ZnS (space group Imm2), neutral S vacancy, under +0.75% of biaxial strain in the (110) plane, 32-atom cell | PBEsol | mean outward relaxation of the nearest neighbours around the defect -0.221 Å | maximum atomic displacement in the host lattice 0.569 Å
rhombohedral CdSnO3 (cadmium metastannate) (space group R32, #155), Vac_{Sn}^{0} center, 30-atom simulation cell | r²SCAN | mean outward relaxation of the nearest neighbours around the defect 0.222 Å | maximum atomic displacement in the host lattice 0.298 Å
monoclinic Co1 Cu1 Li4 O4 (space group P2/m, #10), Cu_{Co}^{0} center, 40-atom simulation cell | PBE | mean outward relaxation of the nearest neighbours around the defect 0.100 Å | maximum atomic displacement in the host lattice 0.100 Å
orthorhombic LaTaO4 (lanthanum tantalate) (space group Cmc21, #36), Vac_{O}^{0} center (site 2 of 4), 24-atom simulation cell | PBEsol | mean outward relaxation of the nearest neighbours around the defect -0.054 Å | maximum atomic displacement in the host lattice 0.111 Å
Ti3Se4 (space group P63/m), neutral Ti vacancy, 28-atom cell | PBEsol | mean outward relaxation of the nearest neighbours around the defect -0.029 Å | maximum atomic displacement in the host lattice 0.086 Å
trigonal Mo3 S3 Se5 W1 (space group P3m1, #156), S_{Se}^{0} center (site 5 of 5), 36-atom simulation cell | PBE+D3(BJ) | mean outward relaxation of the nearest neighbours around the defect -0.034 Å | maximum atomic displacement in the host lattice 0.035 Å
tetragonal Bi1 Cu1 O1 Se1 (space group P4/nmm, #129), Vac_{Se}^{0} center, 32-atom simulation cell | PBE | mean outward relaxation of the nearest neighbours around the defect -0.289 Å | maximum atomic displacement in the host lattice 0.291 Å
orthorhombic Pd1 S1 Se1 (space group Pca21, #29), Vac_{S}^{0} center, 24-atom simulation cell | rev-vdW-DF2 | mean outward relaxation of the nearest neighbours around the defect -0.151 Å | maximum atomic displacement in the host lattice 0.479 Å